hydroxyl-covered wurtzite-type ZnO(0001) with 5.6 bridged OH groups per nm², band of the Mo-O stretch of OH bonded to Mo and Zn (mixed with the skeletal bend at Zn bonded to four O; one mode per cell) at the reacting site after the step O-H* + MoO2Cl2 → O-MoO2Cl* + HCl, cell covering 1.1 square nanometres
functional: r²SCAN+rVV10
remark: such values missed their lab check in r2SCAN+rVV10; the slab has an unscreened polarization field; the product may have lower forms
harmonic wavenumber: 484 cm-1

wet-chemical scission of the organosilicate low-k model compound Si(CH3)2(OH)–OSiH3 at its Si–O bond by HF combined with H3PO4 in aqueous medium, associative route in 1 M pre-associated etchant with 3 extra explicit solvent waters
functional: PBE0-D3(BJ)/SMD//B3LYP-D4
remark: this method missed its lab check; the change with temperature is unreliable
log10 of the Eyring rate per bond in s⁻¹ (80 °C, 1 mol/L of preassociated etchant): 0.6
log10 of the Eyring rate per bond in s⁻¹ (160 °C, 1 mol/L of preassociated etchant): 1.0

phosphorus vacancy in the vicinity of the interface between a pseudomorphic In0.5Ga0.5As layer and InP(001), 2.3 Å from the interface 1 plane, in InP, coordinated to 4 In
functional: HSE
remark: one site in one model; one charge is only metastable; this method missed its lab check
transition level above valence band of In0.5Ga0.5As (+3/+2): -0.01 eV
transition level below conduction band of In0.5Ga0.5As (+3/+2): 0.52 eV
transition level above valence band of InP (+3/+2): 0.45 eV
transition level below conduction band of InP (+3/+2): 0.87 eV
transition level above valence band of In0.5Ga0.5As (+3/+1): -0.24 eV
transition level below conduction band of In0.5Ga0.5As (+3/+1): 0.76 eV

Si dangling-bond site backed by three N and substituted with Al, near the interface of Si3N4 on the polar orientations of Al0.25Ga0.75N, Si3N4/Al0.25Ga0.75N interface #2 (N-polar, (000-1)), 1.0 Å on the amorphous Si3N4 side
functional: HSE
remark: one site in one model; a hybrid's energy for a metal is a doubtful reference; not checked against measurements
passivation reaction energy (negative if exothermic) exchanging atoms with fcc Al and Si (Fermi level at mid-gap of Al0.25Ga0.75N): -0.56 eV

Ni2Al3 (space group P-3m1), bound N–vacancy pair, with the vacancy on the Ni site,
functional: RPBE on rescaled r²SCAN geometries
remark: not checked against measurements; the lowest interstitial has a host atom off its site, which may take a high barrier to reach; in the undisturbed crystal it would dissolve less, bind to vacancies more strongly and perhaps move faster
log10 of the vacancies per host atom needed to trap half of the N (100 °C): -14.2
log10 of the vacancies per host atom needed to trap half of the N (400 °C): -7.6
log10 of the vacancies per host atom needed to trap half of the N (800 °C): -4.5

Y_1 on Ni(111)
functional: RPBE
distance to the nearest Ni atom (at its lowest site): 2.52 Å
height above the clean surface's outermost atom (at its lowest site): 2.00 Å
Bader charge (at its lowest site): 1.33 e
magnitude of its Hirshfeld spin moment (at its lowest site): 0.18 μB
energy in the hcp hollow less that in the fcc hollow: -0.055 eV

Pd_i in amorphous Hf41Si11N48, largest interstitial voids as initial sites, relaxed, arithmetic mean over sites
functional: r²SCAN
remark: this method missed its lab check; a learned potential made the glass; single hops understate the barrier to diffusion
barrier of the easiest single hop: 1.46 eV
solution energy at the easiest hop's saddle (against bulk Pd): 0.95 eV

SiH3Cl* dissociation into SiH3* and Cl* on the Si-terminated (112) surface of tetragonal WSi2 with 16.9 preadsorbed F atoms per nm², 1.24 nm² of surface per periodic cell
functional: RPBE//rev-vdW-DF2
remark: not checked against measurements; the surface itself rearranges; the layer rearranges into a higher form than its reference, and a lower one may exist; the layer has a lower arrangement that the search missed; may include a further rebuilding of the surface
reaction energy (each species adsorbed separately): 1.75 eV